BH3/m-HfO2(-111) adsorption system, fluorinated surface with 18.3 fluorine atoms/nm², molecularly adsorbed at 0.76 per nm² by r2SCAN+rVV10 (remark: not checked against measurements; the surface is metastable, as it has a lower form) -> ΔE_ads relative to ½ B2H6(g) 0.26 eV
bare AlN (11-20) surface, reaction GaCl(g) → GaCl* (adsorption of a growth species), in-plane supercell area of 1.07 nm² by r2SCAN+rVV10 (remark: not checked against measurements) -> adsorption energy (negative if bound) -2.34 eV
one molecule of HF on freestanding holey graphene with one carbon hexagon removed and the 6 C atoms bordering the hole exchanged for O by rev-vdW-DF2 on r2SCAN+rVV10 geometries (remark: r2SCAN+rVV10 missed its lab check on the few such cases measured) -> E(physisorbed system) − E(clean surface) − E(free adsorbate) -0.265 eV
clean Si(111)-2×2 with adatoms, reaction P2(g) → P2* (adsorption of a growth species), 1.54 nm² cell by RPBE//r2SCAN+rVV10 (remark: not checked against measurements; a bond of the slab itself opens; includes a rearrangement of the surface) -> ΔE_ads (negative when energetically favorable) -2.28 eV
AlMe2Cl adsorbed on bare bixbyite In2O3(111), molecularly adsorbed at 0.56 per nm² by ωB97M-V//r2SCAN+rVV10 (remark: not checked against measurements) -> adsorption energy relative to half a free dimethylaluminum chloride molecule, [AlMe2Cl]2 -2.50 eV
bare InP (110) surface, reaction GaCl(g) → GaCl* (adsorption of a growth species), in-plane supercell area of 1.47 nm² by RPBE//r2SCAN+rVV10 (remark: not checked against measurements) -> adsorption energy (negative if bound) -0.59 eV
AlMe2Cl adsorbed on GaN(10-10), with one OH on each top Ga and one H on each top N, molecularly adsorbed at 1.01 per nm² by r2SCAN+rVV10 (remark: not checked against measurements) -> adsorption energy relative to half a free dimethylaluminum chloride molecule, [AlMe2Cl]2 -1.23 eV
atomic H on the Rh(100) surface, 1.7 H atoms/nm², most stable site by rev-vdW-DF2 (remark: this method missed its lab check on pure metals) -> dissociative adsorption energy of gaseous H2 per H atom (negative for exothermic adsorption) -0.52 eV
one H2O molecule on free-standing monolayer 1H-MoS2 with one Mo vacancy by HSE06-D3(BJ) on r2SCAN+rVV10 geometries (remark: r2SCAN+rVV10 missed its lab check on the few such cases measured) -> E(physisorbed system) − E(clean surface) − E(free adsorbate) -0.209 eV
dimethylaluminum chloride on Ge(100)(2×1) with one H on every dimer atom, molecularly adsorbed at 0.78 per nm² by rev-vdW-DF2//r2SCAN+rVV10 (remark: not checked against measurements) -> adsorption energy relative to half a free dimethylaluminum chloride molecule, [AlMe2Cl]2 0.04 eV
atomic hydrogen on Pd(100), H areal density 1.6 nm⁻², minimum-energy site by r2SCAN+rVV10 on rescaled rev-vdW-DF2 geometries (remark: the same calculation in rev-vdW-DF2 missed its lab check on pure metals) -> dissociative adsorption energy of gaseous H2 per H atom (negative for exothermic adsorption) -0.58 eV
AlCl3 on an a-SiO2 surface with an OH density of 4.1 nm⁻², molecularly adsorbed at 0.69 per nm² by HSE06-D3//r2SCAN+rVV10 (remark: the same calculation in r2SCAN+rVV10 missed its lab check; one small patch, and a learned potential made the glass; the surface is metastable, as it has a lower form) -> ΔE_ads relative to ½ Al2Cl6(g) -1.17 eV
atomic carbon on Ru(10-10), C areal density 1.4 nm⁻², minimum-energy site by r2SCAN+rVV10 on rescaled rev-vdW-DF2 geometries (remark: the same calculation in rev-vdW-DF2 missed its lab check on pure metals) -> C adsorption energy relative to gas-phase CH4 − 2 H2 (negative = exothermic) 1.59 eV
BH3 adsorbed on β-Si3N4(0001) with 6.0 NH2 and 6.0 NH per nm², coverage 0.67 per nm², intact by RPBE-D3//r2SCAN+rVV10 (remark: not checked against measurements) -> ΔE_ads relative to ½ B2H6(g) -0.70 eV